DFT results

Compound & Space group & System & Theory & Remark & net magnetic moment of the simulation cell (spin only) [μ_B] & max. atomic spin moment m_s [μ_B] \\
\hline
GaAl₂N₃ & R3 & iron on the gallium site (Fe(Ga)) (site 1 of 2), 1 out of 8 & DFT-PBE & - & 5.001 & 3.744 \\
alpha-trigermanium tetranitride & - & sulfur on the nitrogen site (S(N)) (site 3 of 4), 1 out of 16 & PBE+D3 & - & 0.958 & 0.245 \\
Na₂LiSc₃S₆ & P2/m & zirconium on the scandium site (Zr(Sc)) (site 1 of 2), 1 out of 6 & DFT-HSE06 & doubtful & 0.000 & 0.000 \\
Al2PAs & P-4m2 & neutral As vacancy, 32-atom cell & DFT-r2SCAN & - & 1 & 0.048 \\